DFT results

[DFT (LDA)] monoclinic ordered Sb₂S₁.₅Te₁.₅ (C2/m), [001] axis strained uniaxially by -2.4%: average volume per atom = 27.7 A^3/atom